Ca5Ga2As6 (Pbam) | the study of doping limits (r2SCAN+rVV10, against HSE06's band edges) | n-type Fermi-level limit below EC: -0.36 eV | p-type pinning energy relative to the VBM: -0.68 eV
ordered Mg0.8Cd0.2S (R3m, no. 160) | the study of doping limits (r2SCAN, against HSE06's band edges) | n-type Fermi-level limit below EC: -0.092 eV | p-type pinning energy relative to the VBM: 0.11 eV
ordered Mg0.5Zn0.5S (P-4m2, no. 115) | the study of doping limits (r2SCAN, against HSE06's band edges) | n-type Fermi-level limit below EC: 0.02 eV | p-type pinning energy relative to the VBM: 0.19 eV | minimum of the electron and hole doping limits: 0.02 eV
AgAlTeS (I212121) | the study of doping limits (r2SCAN, against HSE06's band edges) | n-type Fermi-level limit below EC: 0.76 eV
O2 Se1 Tm2 (P-3m1, no. 164) | the study of doping limits (r2SCAN, against HSE06's band edges) | n-type Fermi-level limit below EC: -0.63 eV | p-type pinning energy relative to the VBM: -0.59 eV
Ag1 In1 S4 Zn2 (I-42m, no. 121) | the study of doping limits (r2SCAN, against HSE06's band edges) | n-type Fermi-level limit below EC: 0.35 eV | p-type pinning energy relative to the VBM: 0.64 eV | larger of the n-type and p-type doping limits: 0.64 eV
Cu2 Ga2 Se3 Te1 (C2, no. 5) | the study of doping limits (r2SCAN+rVV10, against HSE06's band edges) | n-type Fermi-level limit below EC: 0.59 eV | p-type pinning energy relative to the VBM: -0.22 eV
AlTaO4 (Pbcn) | the study of doping limits (r2SCAN, against HSE06's band edges) | n-type Fermi-level limit below EC: 0.14 eV | p-type pinning energy relative to the VBM: 1.59 eV
Cd2Sn2As3P (C2) | the study of doping limits (r2SCAN+rVV10, against HSE06's band edges) | n-type Fermi-level limit below EC: -0.65 eV | p-type pinning energy relative to the VBM: -0.03 eV | minimum of the electron and hole doping limits: -0.65 eV
spinel CdAl2O4 (Fd-3m) | the study of doping limits (r2SCAN, against HSE06's band edges) | n-type Fermi-level limit below EC: 0.84 eV | p-type pinning energy relative to the VBM: 2.37 eV
ordered Hf0.5Ti0.5O2 (P21212, no. 18) | the study of doping limits (r2SCAN, against HSE06's band edges) | n-type Fermi-level limit below EC: -0.28 eV | p-type pinning energy relative to the VBM: 1.82 eV
As2 Ge2 Se5 (P-3m1, no. 164) | the study of doping limits (r2SCAN+rVV10, against HSE06's band edges) | n-type Fermi-level limit below EC: 1.13 eV | p-type pinning energy relative to the VBM: 0.20 eV | minimum of the electron and hole doping limits: 0.20 eV
Ge1 Pb4 Te5 (R-3m, no. 166) | the study of doping limits (r2SCAN+rVV10, against HSE06's band edges) | n-type Fermi-level limit below EC: 0.61 eV | p-type pinning energy relative to the VBM: -0.05 eV
MgBe2Te3 (Cc) | the study of doping limits (r2SCAN+rVV10, against HSE06's band edges) | n-type Fermi-level limit below EC: 0.65 eV | p-type pinning energy relative to the VBM: -0.38 eV
wurtzite-derived CdGeN2 | the study of doping limits (r2SCAN+rVV10, against HSE06's band edges) | n-type Fermi-level limit below EC: -1.17 eV | p-type pinning energy relative to the VBM: 1.47 eV
Ag1 Ga1 Hg2 Se4 (I-42m, no. 121) | the study of doping limits (r2SCAN, against HSE06's band edges) | n-type Fermi-level limit below EC: -0.49 eV | p-type pinning energy relative to the VBM: 0.37 eV
TiS3 (P21/m) | the study of doping limits (r2SCAN+rVV10, against HSE06's band edges) | n-type Fermi-level limit below EC: -0.94 eV | p-type pinning energy relative to the VBM: -0.74 eV
Bi1 Ge1 Te3 (P-31m, no. 162) | the study of doping limits (r2SCAN+rVV10, against HSE06's band edges) | n-type Fermi-level limit below EC: 0.094 eV | p-type pinning energy relative to the VBM: -0.34 eV
Ga4 Hg1 P4 Se1 (R3m, no. 160) | the study of doping limits (r2SCAN, against HSE06's band edges) | n-type Fermi-level limit below EC: 0.637 eV | p-type pinning energy relative to the VBM: 0.54 eV
defect chalcopyrite CdAl2Te4 (I-4, no. 82) | the study of doping limits (r2SCAN+rVV10, against HSE06's band edges) | n-type Fermi-level limit below EC: 0.55 eV | p-type pinning energy relative to the VBM: 0.45 eV | larger of the n-type and p-type doping limits: 0.55 eV
Cu2 Ga1 In1 Te4 (I-4, no. 82) | the study of doping limits (r2SCAN, against HSE06's band edges) | n-type Fermi-level limit below EC: 0.42 eV | p-type pinning energy relative to the VBM: -0.30 eV | minimum of the electron and hole doping limits: -0.30 eV
Ba2 Ge1 Se4 (P21/m, no. 11) | the study of doping limits (r2SCAN, against HSE06's band edges) | n-type Fermi-level limit below EC: 0.51 eV
CdZnO2 (I-42d) | the study of doping limits (r2SCAN, against HSE06's band edges) | n-type Fermi-level limit below EC: -2.22 eV | p-type pinning energy relative to the VBM: 0.17 eV
CdInPS (R3m) | the study of doping limits (r2SCAN+rVV10, against HSE06's band edges) | n-type Fermi-level limit below EC: -0.37 eV | p-type pinning energy relative to the VBM: 0.44 eV
Al1 Na3 P2 (Ibam, no. 72) | the study of doping limits (r2SCAN+rVV10, against HSE06's band edges) | n-type Fermi-level limit below EC: -0.05 eV | p-type pinning energy relative to the VBM: 0.37 eV | minimum of the electron and hole doping limits: -0.05 eV
ordered CdTe0.25Se0.75 (Pmm2, no. 25) | the study of doping limits (r2SCAN, against HSE06's band edges) | n-type Fermi-level limit below EC: -0.86 eV | p-type pinning energy relative to the VBM: -0.19 eV | minimum of the electron and hole doping limits: -0.86 eV
Ag2 Ge1 Hg1 Se3 Te1 (Cm, no. 8) | the study of doping limits (r2SCAN+rVV10, against HSE06's band edges) | n-type Fermi-level limit below EC: -0.114 eV | p-type pinning energy relative to the VBM: 0.14 eV
Sc2 Sr1 Te4 (Pnma, no. 62) | the study of doping limits (r2SCAN+rVV10, against HSE06's band edges) | n-type Fermi-level limit below EC: -0.24 eV | p-type pinning energy relative to the VBM: -0.70 eV | minimum of the electron and hole doping limits: -0.70 eV
Pb1 Sb4 Te7 (P-3m1, no. 164) | the study of doping limits (r2SCAN+rVV10, against HSE06's band edges) | n-type Fermi-level limit below EC: 0.38 eV | p-type pinning energy relative to the VBM: -0.12 eV
Al1 Cu1 Ge1 Se4 (I-4, no. 82) | the study of doping limits (r2SCAN, against HSE06's band edges) | n-type Fermi-level limit below EC: 0.71 eV | p-type pinning energy relative to the VBM: 0.39 eV | minimum of the electron and hole doping limits: 0.39 eV
La2Ti3O9 (C2/m) | the study of doping limits (r2SCAN, against HSE06's band edges) | n-type Fermi-level limit below EC: -0.01 eV | p-type pinning energy relative to the VBM: 2.21 eV
CuMg2GaS4 (I-42m) | the study of doping limits (r2SCAN+rVV10, against HSE06's band edges) | n-type Fermi-level limit below EC: 0.93 eV | p-type pinning energy relative to the VBM: 0.77 eV